{"formula": "CuAlC2O6", "sg": "R-3", "case": "+1.5% biaxial strain in the (0001) plane", "xc": "PBEsol", "lowest ω_opt(Γ) (< 0 if imaginary) [cm⁻¹]": 85.18}
{"formula": "GaSc2N3", "sg": "P-3m1", "xc": "PBEsol", "V/N [Å³/atom]": 10.6}
{"formula": "Mo4TaTi", "sg": "P2/m", "case": "+0.75% (001) biaxial strain", "xc": "EAM (force field)", "V/N [Å³/atom]": 16.4}
{"formula": "CuRu3", "sg": "Pmm2", "xc": "r2SCAN+rVV10", "calculated E_g [eV]": 0.00}